DFT results

HSE06 gives NaAuF2 (P21/m) a calculated band-gap energy of 0.0 eV.